Crystal, Space group, System, Functional, Remark, ΔEf [eV/atom], observed
Eu2Mn2CoSi5, Ibam, -, PBE+U, -, -0.37, -
Cd₃HgS₂Se₂, P3m1, -, PBE+D4, -, -0.51, -
pyrite-type P₂Pt, -, -, DFT-PBE, -, -0.72, -
PtSe₆TiZr, R3, -, PW91, doubtful: it includes the strain energy of another functional's geometry, -0.90, -
BiGaO₄, P3₁21, -, DFT (LDA), doubtful: it includes the strain energy of another functional's geometry, -1.07, -
CuF₆MnV, P4₂nm, -, MS2, doubtful: it includes the strain energy of another functional's geometry, -2.34, -
Se₈Ta₃Ti, -, 2D form, MACE-MPA-0 (machine-learned potential), -, -0.88, -
C₃Ge₃Sn₂V₄, P3m1, -, DFT (LDA), -, 0.62, -
CoCuMo₂, P3m1, -, MACE-MPA-0 (machine-learned potential), -, 0.31, -
GeSiO4, Imm2, -, DFT-PBEsol, -, -2.24, -
Ga₂S₄Zn, P4̄2m, -, r²SCAN+D3(BJ), doubtful: it includes the strain energy of another functional's geometry, -0.95, -
Nb₂O₅, Pmm2, -, DFT-PBEsol, -, -2.72, Nb2O5 (phase not stated): formation enthalpy -1900 kJ/mol (298 K)
MgMn₂Se₄, Fd3̄m, -, SevenNet-0 (machine-learned potential), -, -0.62, -
TaMo5, P2/m, -, PET-OMAD-S (machine-learned potential), -, -0.05, -
BiScSe₂Te, R3m, -, DFT (LDA), -, -0.87, -
ReS₂Se₂Sn, P2/m, -, PET-MAD-S 1.6 (machine-learned potential), doubtful: it includes the strain energy of another functional's geometry, -0.28, -
NbO₆Pb₂Sc, Amm2, -, RPBE, doubtful: it includes the strain energy of another functional's geometry, -2.19, -
Hf2NTe, Pmm2, -, MS2, -, -0.78, -
CsGeH₆KO₆, R3, -, DFT-PBEsol, -, -1.39, -
O₈Si₃W, Pmm2, -, DFT-PBE, -, -2.22, -
SiSn, P63/mmc, -, LAK, -, 0.70, -
PdAg4Cd2Zn, R-3m, -, MACE-MPA-0 (machine-learned potential), -, -0.09, -
F₆Fe₃NaO₂, P2₁/c, -, PBE+U, -, -2.46, -
Hg₃In₂S₆, P3m1, -, DFT (LDA), -, -0.58, -